Simulation summary

intermetallic CuCo in R-3m / r2SCAN / near-Fermi-level density of states (DOS, window half-width ≈ 0.2 eV): 0.535 states/eV per atom / average band velocity magnitude at E$_F$: 5.279 10⁵ m/s / spin polarisation near the Fermi level: -50.46 % / maximum local spin moment: 1.871 μ_B
intermetallic RhCd$_2$ in P4/mmm, ε$_{biax}$ = +1.6% in the (001) plane, all other strains zero / PBE / near-Fermi-level density of states (DOS, window half-width ≈ 0.2 eV): 0.376 states/eV per atom / average band velocity magnitude at E$_F$: 7.146 10⁵ m/s
RuNiAl2 in P4/mmm, +1.5% shear strain between [100] and [001] / WC / near-Fermi-level density of states (DOS, window half-width ≈ 0.2 eV): 0.351 states/eV per atom / average band velocity magnitude at E$_F$: 5.278 10⁵ m/s
CoPdSbAs in Pmm2, +1.2% isotropic strain within the (001) plane / WC (remark: doubtful: the k-mesh, or the interpolation on it, may be too coarse) / near-Fermi-level density of states (DOS, window half-width ≈ 0.2 eV): 0.613 states/eV per atom
CuSe in P4/nmm, -2.25% uniaxial strain along [100] / PBE+D3(BJ)+SOC / near-Fermi-level density of states (DOS, window half-width ≈ 0.2 eV): 0.666 states/eV per atom / average band velocity magnitude at E$_F$: 4.668 10⁵ m/s
intermetallic Ag$_2$PdSn in P3m1 / SCAN (remark: doubtful) / near-Fermi-level density of states (DOS, window half-width ≈ 0.2 eV): 0.358 states/eV per atom
tetragonal BaFe$_2$As$_2$ / WC (remark: doubtful) / near-Fermi-level density of states (DOS, window half-width ≈ 0.2 eV): 0.665 states/eV per atom
β-tin-type InSb / r2SCAN / near-Fermi-level density of states (DOS, window half-width ≈ 0.2 eV): 0.385 states/eV per atom / average band velocity magnitude at E$_F$: 12.55 10⁵ m/s
Pt$_2$GeSi in P4/mmm, P = 8 GPa / LDA (VWN) / near-Fermi-level density of states (DOS, window half-width ≈ 0.2 eV): 0.474 states/eV per atom / average band velocity magnitude at E$_F$: 6.969 10⁵ m/s
In$_2$BAs$_3$ in P3m1 / TPSS / near-Fermi-level density of states (DOS, window half-width ≈ 0.2 eV): 0.067 states/eV per atom
GdCuSb2 in P4/nmm, -1.5% biaxial strain in the (100) plane, other dimensions held / PBE / near-Fermi-level density of states (DOS, window half-width ≈ 0.2 eV): 0.358 states/eV per atom / spin polarisation near the Fermi level: -14.17 % / maximum local spin moment: 6.744 μ_B / strain-induced change in total energy: 5.397 meV atom⁻¹ / mean in-plane stress σ$_∥$ (positive = tensile): -2.402 GPa
NbZrS$_2$Te$_2$ in P-6m2 / optB88-vdW / near-Fermi-level density of states (DOS, window half-width ≈ 0.2 eV): 0.972 states/eV per atom
GaAlNAs in P3m1, +1.5% axial strain in the [1-100] direction / rev-vdW-DF2 / near-Fermi-level density of states (DOS, window half-width ≈ 0.2 eV): 0.140 states/eV per atom / uniaxial stress (+ tensile, − compressive): 1.256 GPa
Ga$_3$N$_2$As in I-4m2 / LDA (VWN) / near-Fermi-level density of states (DOS, window half-width ≈ 0.2 eV): 0.102 states/eV per atom
fluorite-type AuGa$_2$ / LAK / near-Fermi-level density of states (DOS, window half-width ≈ 0.2 eV): 0.307 states/eV per atom / average band velocity magnitude at E$_F$: 11.40 10⁵ m/s
Pd, +1% uniaxial deformation along [111], cell otherwise fixed / RPBE / near-Fermi-level density of states (DOS, window half-width ≈ 0.2 eV): 2.322 states/eV per atom / average band velocity magnitude at E$_F$: 2.566 10⁵ m/s / strain-induced change in total energy: 1.136 meV atom⁻¹ / uniaxial stress (+ tensile, − compressive): 2.068 GPa
hafnium nitride (HfN) in Fm-3m, lattice fixed to that of InN / SCAN / near-Fermi-level density of states (DOS, window half-width ≈ 0.2 eV): 0.328 states/eV per atom / average band velocity magnitude at E$_F$: 10.32 10⁵ m/s
TiMo in Cmmm, -0.5% biaxial strain in the (001) plane / PBEsol / near-Fermi-level density of states (DOS, window half-width ≈ 0.2 eV): 1.232 states/eV per atom / average band velocity magnitude at E$_F$: 4.356 10⁵ m/s
Ti$_2$CGe MAX phase, +2% axial strain in the [0001] direction / LAK (remark: doubtful) / near-Fermi-level density of states (DOS, window half-width ≈ 0.2 eV): 0.387 states/eV per atom
K$_2$ReF$_4$Cl$_2$ in P4/mmm / LDA (remark: doubtful) / near-Fermi-level density of states (DOS, window half-width ≈ 0.2 eV): 0.424 states/eV per atom
TaVN2 in P4/mmm, at 2.5 GPa / LDA / near-Fermi-level density of states (DOS, window half-width ≈ 0.2 eV): 0.697 states/eV per atom
calcium gallium nitride (CaGaN) in P4/nmm, ε$_{biax}$ = +1.6% in the (001) plane, all other strains zero / PBE / near-Fermi-level density of states (DOS, window half-width ≈ 0.2 eV): 0.148 states/eV per atom
Pt$_3$NiGe$_2$Si$_2$ in Pm, under +3% shear between [010] and [100] / PBEsol / near-Fermi-level density of states (DOS, window half-width ≈ 0.2 eV): 0.284 states/eV per atom / strain-induced change in total energy: 3.247 meV atom⁻¹ / shear stress: 2.333 GPa
SnGe$_2$Si$_5$ in P3m1, +0.8% isotropic strain within the (0001) plane / r2SCAN / near-Fermi-level density of states (DOS, window half-width ≈ 0.2 eV): 0.087 states/eV per atom / strain-induced change in total energy: 1.540 meV atom⁻¹ / mean in-plane stress σ$_∥$ (positive = tensile): 1.475 GPa